[DFT-PBEsol] HfSi2Ta (R-3m, rhombohedral): lattice parameter a = 3.668 Å, unit-cell edge length c = 18.14 Å, density = 9.794 g/cm3, mean nearest-neighbor separation = 2.583 Å, min. internuclear distance = 2.564 Å
[revPBE] Cu2Al3 (P-3m1), (0001) surface, 20.2 Å film: density of states within about 0.2 eV of the Fermi energy = 0.310 states/eV per atom
[DFT (LDA)] Al5GaTe3Se3, sheet (remark: doubtful: it includes the strain energy of another functional's geometry): formation energy from the elements = -0.44 eV per atom
[rev-vdW-DF2] Mo3ReS7Te (P3m1): density of states within about 0.4 eV of the Fermi energy = 0.193 states/eV per atom
[DFT-PBE] O6ReW (P4/mmm, tetragonal), neutral hydrogen interstitial, 32-atom cell, from the pure elements: E_f = 1.83 eV
[SevenNet-l3i5+D3(BJ) (machine-learned potential)] Al2N5Sc2Y (Immm, orthorhombic): formation energy from the elements = -1.55 eV per atom
[DFT-PBE] anatase TiO2 (I41/amd), (110) surface, 6.7 Å film: IP = 6.50 eV; vs lab value: TiO2 (anatase, I41/amd): ionisation energy = 7.3 eV (valence band maximum relative to vacuum)
[r2SCAN+rVV10] lonsdaleite (carbon) (P63/mmc, hexagonal), neutral vacancy, 72-atom cell: largest on-site spin moment = 0.327 μB